With r2SCAN+rVV10 with HSE06 band edges, we obtain for monolayer SnSe on Ca2N (remark: the sheet didn't stay whole; this method failed a lab check: a barrier's change between two contacts, against spectra) an electron barrier of 0.636 eV and a hole barrier of 0.909 eV. With dielectric-dependent PBE0, we obtain for a Ge channel with a Si₀.₆Zr₀.₄O₂ dielectric (remark: a learned potential made the glass; this method failed its lab check) a calculated insulator gap of 7.749 eV. Calculations on the CuGaSe₂(110)/YPtSb(110) interface with r2SCAN+rVV10 yield a work of separation of 1.16 J/m², a shortest distance across of 2.39 Å and an interface dipole of 1.09 eV. Calculations on a PbI₂/In2Se3-up heterobilayer with r2SCAN+rVV10 yield a binding energy of 10.05 meV/Å², a spacing of 3.594 Å and an interface dipole of -0.103 eV.